Compound & Case & Functional & Remark & Result \\
\hline
rhombohedral YOF(0001)/tetragonal SmSF(001) & - & r2SCAN+rVV10 & - & work of separation (WoS) 0.49 J m⁻²; shortest film–substrate distance 2.19 angstrom; potential step due to the interface dipole -1.41 eV \\
polar orthorhombic hafnia-structured HfO₂(110) with a CuZn(110) overlayer & - & r2SCAN+rVV10 & - & interfacial distance 2.15 angstrom \\
PtS₂/HfSeS heterobilayer & - & r2SCAN+rVV10 with HSE06 band edges & this method failed a lab check: barrier for holes & Ev(HfSeS) - Ev(PtS₂) 0.756 eV \\
hexagonal Zr₅Si₃(101̄0)/orthorhombic HfSi₂(021) & - & r2SCAN+rVV10 & - & work of separation (WoS) 3.21 J m⁻²; shortest film–substrate distance 2.48 angstrom; ΔΦ (Zr₅Si₃ relative to HfSi₂) -1.25 eV \\
I-42d ZnSiAs2(100) on Pnma CaTiO3(010) & - & r2SCAN+rVV10 with HSE06 band edges & - & Ev(ZnSiAs₂) - Ev(CaTiO₃) 3.15 eV; Ec(ZnSiAs₂) - Ec(CaTiO₃) 0.91 eV \\
orthorhombic Pb₃O₄(100)/α-Ge₃N₄(101̄0) & - & r2SCAN+rVV10 & - & work of separation (WoS) 1.77 J m⁻²; shortest film–substrate distance 1.41 angstrom; potential step due to the interface dipole -1.42 eV \\
cubic LaRh₂(100)/orthorhombic Ir₃Si₄(100) & - & r2SCAN+rVV10 & - & work of separation (WoS) 4.13 J m⁻²; shortest film–substrate distance 2.26 angstrom; ΔΦ (LaRh₂ relative to Ir₃Si₄) -0.68 eV \\
amorphous SiO₂/largely crystalline HfO₂ with a mixed oxide layer of 50% Ta and 50% Y & - & r²SCAN & a learned potential made the glass & Vth change -0.255 V; added thickness 2.939 angstrom; excess energy per cation over the crystalline oxide -0.049 eV \\
Pm-3m ScAl3(111) on P41212 SiO2(101) & - & r2SCAN+rVV10 with HSE06 band edges & this method failed a lab check: a barrier's change between two metals on one substrate & electron Schottky barrier 2.38 eV; hole Schottky barrier 5.17 eV \\
L10 NbIr(100)/cubic ZnGa₂O₄(100) & - & r2SCAN+rVV10 & - & shortest film–substrate distance 2.01 angstrom \\
I4/mmm WSi2(101) on Ia-3 Y2O3(110) & - & r2SCAN+rVV10 with HSE06 band edges & this method failed a lab check: a barrier's change between two metals on one substrate & electron Schottky barrier 1.84 eV; hole Schottky barrier 3.83 eV \\
SiO₂(110) [I4̄2d] contacted by trigonal Zr₅Te₆(112̄0) & - & r2SCAN+rVV10 with HSE06 band edges & this method failed a lab check: a barrier's change between two metals on one substrate & electron Schottky barrier 2.85 eV; hole Schottky barrier 4.98 eV \\
CdS(0001̄)–K interface & - & r²SCAN & - & interface energy -1.93 J m⁻² \\
Fm-3m RbI(110) on I-43d Bi4Si3O12(110) & - & r2SCAN+rVV10 & - & work of separation (WoS) 0.59 J m⁻²; shortest film–substrate distance 2.73 angstrom; potential step due to the interface dipole -0.74 eV \\
In₀.₅Al₀.₅As on In₀.₅Ga₀.₅As(001) with F incorporated interstitially at the interface & 0.72×10¹⁴ per cm² & r²SCAN & - & segregation energy from bulk In₀.₅Ga₀.₅As -0.61 eV; segregation energy from bulk In₀.₅Al₀.₅As -0.06 eV \\
YF₃(010) with a Ce(001) overlayer & - & r2SCAN+rVV10 & this method failed a lab check: a work of adhesion's change between two substrates & interfacial cleavage energy 0.60 J m⁻²; Wad (capped at 2γ_metal) 0.60 J m⁻²; contact angle 126 ° \\
α-Ga₂O₃(0001)–LaCu₂ interface & - & r²SCAN & - & interface energy -2.58 J m⁻² \\
Mo₃Co gate electrode on Al₂O₃ & - & r²SCAN & a learned potential made the glass; this method failed a lab check: effective work function on HfO₂ & effective metal work function 4.083 eV \\
Hf₀.₇P₀.₃O₂.₁₅–GaN interface & - & r2SCAN with hybrid band edges & a learned potential made the glass & valence band offset (VBO, barrier for holes from GaN into Hf₀.₇P₀.₃O₂.₁₅) 1.511 eV \\
Si(110)–ScB₂ interface & - & r²SCAN & - & interface energy 1.16 J m⁻² \\
tetragonal CuGaTe₂(103)/tetragonal AgAlSe₂(103) & - & HSE & not checked against measurements & Ev(CuGaTe₂) - Ev(AgAlSe₂) 1.22 eV; Ec(CuGaTe₂) - Ec(AgAlSe₂) 0.12 eV \\
chalcopyrite ZnSnSb₂(110)/chalcopyrite AgAlTe₂(110), fit 3 & - & r2SCAN+rVV10 with dielectric-dependent hybrid r2SCAN band edges & this method missed its lab check & Ev(ZnSnSb₂) - Ev(AgAlTe₂) 1.00 eV; Ec(ZnSnSb₂) - Ec(AgAlTe₂) -0.96 eV \\
cubic Li₂Se(110)/hexagonal InGaO₃(112̄0) & - & r2SCAN+rVV10 with HSE06 band edges & - & Ev(Li₂Se) - Ev(InGaO₃) 1.64 eV; Ec(Li₂Se) - Ec(InGaO₃) 2.02 eV \\
gallium replacing germanium or silicon at the interface of NiSi₀.₅Ge₀.₅(101̄) on Si₀.₅Ge₀.₅(111) & 1.88×10¹⁴ per cm² & HSE & an idealized interface; the same calculation in r2SCAN failed its lab check & segregation energy from bulk Si₀.₅Ge₀.₅ -1.12 eV; segregation energy from bulk NiSi₀.₅Ge₀.₅ -0.28 eV; solute energy within NiSi₀.₅Ge₀.₅ referenced to that within Si₀.₅Ge₀.₅ -0.84 eV; electron Schottky barrier height shift, doped minus undoped 0.13 eV \\
VSi₃ gate electrode on ZrO₂ & - & r²SCAN & a learned potential made the glass; this method failed a lab check: effective work function on HfO₂ & effective metal work function 3.951 eV \\
β-Ga₂O₃(100)–Pd₂B interface & - & r2SCAN with HSE06 band edges & this method failed its lab check & electron Schottky barrier 0.78 eV; hole Schottky barrier 3.40 eV \\
amorphous Al2O3 on monolayer MoTe2 & - & dielectric-dependent PBE0 & a learned potential made the glass; this method failed its lab check & theoretical energy gap of the insulator 7.250 eV \\
amorphous SiO₂/largely crystalline HfO₂ with a mixed oxide layer of 75% Ga and 25% Te & - & r²SCAN & a learned potential made the glass & Vth change -0.071 V; added thickness 2.450 angstrom; excess energy per cation over the crystalline oxide 0.113 eV \\
junction between MgS₁₋ₓTeₓ (x = 0.875) and CdS₀.₁₈₇₅Se₀.₁₂₅Te₀.₆₈₇₅, (001) orientation, at the in-plane lattice constant of CdTe & - & HSE06+SOC & - & Ec(CdS₀.₁₈₇₅Se₀.₁₂₅Te₀.₆₈₇₅) - Ec(MgS₀.₁₂₅Te₀.₈₇₅) -1.180 eV; Ev(MgS₀.₁₂₅Te₀.₈₇₅) - Ev(CdS₀.₁₈₇₅Se₀.₁₂₅Te₀.₆₈₇₅) -0.421 eV; theoretical energy gap of MgS₀.₁₂₅Te₀.₈₇₅ 2.693 eV; theoretical energy gap of CdS₀.₁₈₇₅Se₀.₁₂₅Te₀.₆₈₇₅ 1.092 eV \\
crystalline Ni₃Re gate electrode on ZrO₂, interfacial oxygen 7 nm⁻² & - & r2SCAN with HSE06 band edges & a learned potential made the glass; doubtful & hole Schottky barrier 2.695 eV \\
In₂AsP(001)–HfNi₂Ga interface & - & r2SCAN with HSE06 band edges & this method failed its lab check & electron Schottky barrier -0.15 eV; hole Schottky barrier 0.90 eV \\
La₂Si₂O₇–1L WSe₂ interface & - & dielectric-dependent PBE0 & a learned potential made the glass; this method failed its lab check & theoretical energy gap of the insulator 6.751 eV \\